First-principles data

RPA@r²SCAN gives trigonal VWSi2C4 (P3m1) a formation energy of 0.10 eV per atom. MACE-MPA-0+D3(BJ) (machine-learned potential) gives AlAu3O6 (P-1) a formation energy of -0.92 eV per atom.